Computed values

Crystal	Theory	La-N distance to the leaving ligand in the reactant [Å]	Total Wiberg-Mayer bond order to the leaving ligand	Relaxed force constant of the bond that breaks [N/m]	Bader charge on the leaving ligand in the reactant [e]	Electronic dissociation energy to unrelaxed fragments [kJ/mol]
gas-phase reaction La(NHtBu)3 → La(NHtBu)2 + NHtBu	PBE0-D3(BJ)	2.284	1.01	176	-0.67	371
the gas-phase reaction LaCl2(NEt2) → LaCl2 + NEt2	PBE0-D3(BJ)	2.201	1.11	223	-0.56	379